tetragonal La2Rh3CuP4 in P-4m2, #115 by r²SCAN → σ_abs/V for a small spherical nanoparticle in water at λ = 400–700 nm 17 μm²/μm³, σ_abs/V for a small spherical nanoparticle in water at λ = 700–1350 nm 7.7 μm²/μm³
monoclinic Ba3Cu4As4 in C2/m, #12 by r²SCAN → σ_abs/V for a small spherical nanoparticle in water at λ = 400–700 nm 14 μm²/μm³, σ_abs/V for a small spherical nanoparticle in water at λ = 700–1350 nm 3.3 μm²/μm³
tetragonal TaFe2Al5 in I4/mmm, #139 by r²SCAN → σ_abs/V for a small spherical nanoparticle in water at λ = 400–700 nm 12 μm²/μm³, σ_abs/V for a small spherical nanoparticle in water at λ = 700–1350 nm 4.1 μm²/μm³
monoclinic Sc2Al3Si2 in C2/m, #12 by r²SCAN → σ_abs/V for a small spherical nanoparticle in water at λ = 400–700 nm 11 μm²/μm³, σ_abs/V for a small spherical nanoparticle in water at λ = 700–1350 nm 4.3 μm²/μm³
tetragonal Ta2Mo in P4/mmm, #123 by r²SCAN → σ_abs/V for a small spherical nanoparticle in water at λ = 400–700 nm 13 μm²/μm³, σ_abs/V for a small spherical nanoparticle in water at λ = 700–1350 nm 4.7 μm²/μm³
monoclinic Y3Pd2Sn4 in C2/m, #12 by r²SCAN → σ_abs/V for a small spherical nanoparticle in water at λ = 400–700 nm 14 μm²/μm³, σ_abs/V for a small spherical nanoparticle in water at λ = 700–1350 nm 6.2 μm²/μm³
tetragonal Ta2FeCo9 in P4/mmm, #123 by r²SCAN → σ_abs/V for a small spherical nanoparticle in water at λ = 400–700 nm 8.9 μm²/μm³, σ_abs/V for a small spherical nanoparticle in water at λ = 700–1350 nm 2.9 μm²/μm³
tetragonal CaIr2Si2 in P4/nmm, #129 by r²SCAN → σ_abs/V for a small spherical nanoparticle in water at λ = 400–700 nm 20 μm²/μm³, σ_abs/V for a small spherical nanoparticle in water at λ = 700–1350 nm 5.8 μm²/μm³